Calculated properties

formula	case	functional	remark	harmonic vibrational wavenumber ν̃ [1/cm]
α-cristobalite SiO2(101) with a single-silanol density of 4.9 nm⁻²	band of the umbrella of CH3 bonded to Hf (one mode per cell) at the reacting site after the step O-H* + Hf(MeCp)2Me(OMe) → O-Hf(MeCp)Me(OMe)* + MeCpH, lateral cell size 1.6 nm²	GGA-PBEsol	such values missed their lab check in r2SCAN+rVV10; the product may have lower forms	1121